{"formula": "amorphous oxide of In and Ga in the atomic ratio 1:2", "case": "O atom (bonded to 1 In and 3 Ga; 2.84 Å from the defect) at an O vacancy holding one H (charge -1; as H on metal; the missing O was bonded to 3 In and 1 Ga; nearest metals Ga at 1.8 Å, In at 2.2 Å, In at 2.4 Å, In at 2.7 Å and Ga at 2.8 Å)", "xc": "r2SCAN", "remark": "not checked against measurements; a learned potential made the glass; metals trap two of the electrons, and in HSE06 such forms are almost never as stable as charge +1; includes a lasting rearrangement of the glass; without the cell's charged background, about 0.2 eV higher per unit of positive charge; with the core hole its sign may differ", "O 1s binding energy shift without final-state effects, relative to the O average in the defect-free film [eV]": 0.13, "change in the atom's initial-state O 1s binding energy on introducing the defect [eV]": 0.07}